Compound, Symmetry, Case, Theory, Result, experimental value
Au2HgSiS3Se, Cm, -, mBJ, strong optical absorption onset E_onset at 10 μm⁻¹ 2.594 eV; reflectance R at λ = 589 nm 24.53 %; n(589 nm) 2.960; extinction coefficient κ (λ = 589 nm) 0.086; n(193 nm) 1.963; extinction coefficient κ (λ = 193 nm) 1.444, -
CdSnSSe, #186, -, rev-vdW-DF2, strong optical absorption onset E_onset at 10 μm⁻¹ 1.568 eV; reflectance R at λ = 589 nm 29.27 %; n(589 nm) 3.122; extinction coefficient κ (λ = 589 nm) 0.816; n(193 nm) 1.479; extinction coefficient κ (λ = 193 nm) 2.052, -
Ca4TeSF4, #65, -1.2% uniaxial deformation along [010], r2SCAN meta-GGA, strong optical absorption onset E_onset at 10 μm⁻¹ 3.662 eV; reflectance R at λ = 589 nm 13.72 %; n(589 nm) 2.177; extinction coefficient κ (λ = 589 nm) 0.000; n(193 nm) 1.814; extinction coefficient κ (λ = 193 nm) 1.910, -
Pb2Hf2ZrO8, #12, at p = 10 GPa, HSE06 hybrid DFT, strong optical absorption onset E_onset at 10 μm⁻¹ 4.967 eV; reflectance R at λ = 589 nm 13.46 %; n(589 nm) 2.159; extinction coefficient κ (λ = 589 nm) 0.000; n(193 nm) 2.753; extinction coefficient κ (λ = 193 nm) 0.740, -
4H-SnS2, -, -, HSE06+D3, strong optical absorption onset E_onset at 10 μm⁻¹ 3.712 eV; reflectance R at λ = 589 nm 20.40 %; n(589 nm) 2.648; extinction coefficient κ (λ = 589 nm) 0.000; n(193 nm) 2.859; extinction coefficient κ (λ = 193 nm) 1.887, SnS2 (P-3m1): refractive index 2.85 (in the basal plane)
InAl4As4Sb, #119, at p = 8 GPa, DSH, strong optical absorption onset E_onset at 10 μm⁻¹ 3.416 eV; reflectance R at λ = 589 nm 26.97 %; n(589 nm) 3.160; extinction coefficient κ (λ = 589 nm) 0.018; n(193 nm) 1.815, -
PdGeS, #29, under biaxial strain of +1.5% in the (010) plane, DFT (PBEsol), strong optical absorption onset E_onset at 10 μm⁻¹ 0.850 eV; reflectance R at λ = 589 nm 55.99 %; n(589 nm) 4.588; extinction coefficient κ (λ = 589 nm) 3.236; n(193 nm) 1.439; extinction coefficient κ (λ = 193 nm) 1.695, -
BaCaMg4As4, Cmmm, -, SCAN, strong optical absorption onset E_onset at 10 μm⁻¹ 2.203 eV; reflectance R at λ = 589 nm 36.67 %; n(589 nm) 4.046; extinction coefficient κ (λ = 589 nm) 0.305; n(193 nm) 1.205; extinction coefficient κ (λ = 193 nm) 2.204, -